Computed values

When Ta diffusion via vacancies in Ta₄N₃ (I4/mmm) (ordered alloy, self-diffusion of a constituent element) is calculated with optB86b-vdW on r²SCAN geometries (remark: not checked against measurements; activation energies built on it missed their lab check), the migration energy in the (001) plane is 3.46 eV and the upper limit on the migration energy for diffusion in all three dimensions is 4.88 eV.
When an O atom (neighbours Ga at 1.85 Å (which has 4 O), Ga at 1.87 Å (4 O), Zn at 1.99 Å (3 O); 2.55 Å from the defect) at an O vacancy (charge 0; the missing O was bonded to 1 In, 2 Ga and 1 Zn; nearest metals In at 1.4 Å, Ga at 1.8 Å, Zn at 2.5 Å, Ga at 2.5 Å and Ga at 3.5 Å) in a-In–Ga–Zn–O with cation ratio In:Ga:Zn = 1:2:1 (spectrum broadened by 1 eV, photon energies calibrated using the experimental ZnO peak) is calculated with r²SCAN with a full core hole (remark: such values missed their lab check; a learned potential made the glass), the O K-edge absorption onset at a cross section of 0.25 Mb is 532.67 eV, the spectral centroid E_c of the oxygen K-edge absorption in the range 528 to 548 eV is 538.52 eV, the location of the 1st of 2 maxima in the O K-edge absorption cross-section is 535.9 eV and the absorption peak position E_peak at the O K edge (peak 2 of 2) is 542.5 eV.
When a free-standing (001) film of 6 cation layers cut from polar orthorhombic (Pca21) HfO2 (polar axis c, 1×2 cell, with 2 × (OH⁻ added on the positive face and H⁺ added on the negative face), doped with 1 Al for Hf and 1 interstitial H per 52 Å² cell, dopants in the outermost cation layer at the polarization's negative face) is calculated with LDA on r²SCAN+rVV10 geometries (remark: not checked against measurements; sensitive to the arrangement of H), the change in E_vac(positive polar face) − E_vac(negative polar face) due to doping is -1.13 eV.
When a Zn atom (neighbours O at 1.90, 1.96, 2.02 and 2.14 Å; nearest metal In at 2.82 Å; 1.96 Å from the defect) at an O vacancy (charge +2; the missing O was bonded to 1 In and 3 Zn; nearest metals Zn at 2.0 Å, In at 2.2 Å, Zn at 2.4 Å, Zn at 2.7 Å and Zn at 3.3 Å) in amorphous InGaZnO₄ (a-InGaZnO₄) is calculated with LAK ΔSCF on r²SCAN geometries (remark: not checked against measurements; a learned potential made the glass; includes a lasting rearrangement of the glass; without the cell's charged background, about 0.2 eV higher per unit of positive charge), the XPS chemical shift ΔE_b of the Zn 2p level relative to its mean in the defect-free film is 0.33 eV.
When the splitting of the germanium model compound Ge(GeH₃)₂(OH)-GeH₃ at the Ge-Ge bond by the HF₂⁻ anion in water (adduct-free direct pathway, 1 M etchant, 3 added explicit waters) is calculated with B3LYP-D4/C-PCM (remark: this method missed its lab check; ωB97M-V's barriers for Ge and SiGe are far above those from measured etch rates), the free energy rise between the two structures that determine the ωB97M-V barrier (25 °C) is 135.8 kJ mol⁻¹.
When O at an interstitial site in amorphous In-Ga-Zn oxide (In:Ga:Zn = 3:2:1 at. ratio) (at a site where it rests at charge 0 as a peroxide ion, with O bonded to Ga at 1.93 Å, In at 2.28 Å, and O bonded to In at 2.25 Å) is calculated with HSE06 (relaxed in HSE06) (remark: a learned potential made the glass; not checked against measurements, and a related check on crystals missed; the RPA puts such levels lower in energy; one site in one model; includes a lasting rearrangement of the glass), the E_c − ε(0/−2) is 0.79 eV.
We ran DD-PBE0 on HSE06 geometries on a substitutional W impurity at the Hf site (W_Hf) in monoclinic HfO₂ (charge +1, spin 1/2, about C1 symmetry, nucleus: Hf with 7 O at 2.04 to 2.28 Å, 3.41 Å from the atom with the most spin) and found that its Voronoi spin population of the atom is 0.006 electrons.
We ran RPBE on C₂H₂ on p(2×2)-O/Ir(111), 0.25 ML O in fcc hollows (molecular adsorption, coverage 0.98 nm⁻²) (remark: a bond of the surface opens) and found that its shortest C-O bond length between adsorbate and surface is 1.27 angstrom.